First-principles data

amorphous InGaZnO4 cooled from the melt at 3 K/ps, O atom (bonded to 1 In, 1 Ga and 1 Zn; 2.12 Å from the defect) at an O vacancy (charge +2; the missing O was bonded to 1 Ga and 2 Zn; nearest metals Zn at 2.1 Å, Ga at 2.1 Å, Zn at 2.9 Å, In at 2.9 Å and Ga at 3.1 Å); r2SCAN meta-GGA (remark: such values missed their lab check; a learned potential made the glass; includes a lasting rearrangement of the glass); ¹⁷O quadrupole coupling C_Q (eQV_zz/h): 4.27 MHz; EFG tensor asymmetry: 0.64